HSE06 (partly with r2SCAN force constants) + T-matrix and Boltzmann transport run on 3C-SiC in F-43m, interstitial Cr, charge +1, 5 unpaired electrons, no free-carrier scattering (remark: the same calculation in r2SCAN missed its lab check on dopants that give free carriers; the defect's scattering is probably a little low; leaves out scattering by the defect's spin or reorientation; may not be converged in the phonon mesh) finished: concentration of defects at which the phonon thermal conductivity at room temperature falls by 10% = 3.5e+18 per cm³, concentration of defects at which the phonon thermal conductivity at room temperature falls by 50% = 5.9e+19 per cm³
HSE06 (partly with r2SCAN force constants) + T-matrix and Boltzmann transport run on rhombohedral GaInZnO4 in R3m, K-on-In substitution (K_{In}), modeled as ordered, net charge -2 per defect, ignoring phonon scattering by free carriers, mean over all directions (remark: the same calculation in r2SCAN missed its lab check on dopants that give free carriers; the defect's scattering is probably a little low; the real, disordered material conducts heat much less well) finished: concentration of defects at which the phonon thermal conductivity at room temperature falls by 10% = 7.2e+19 per cm³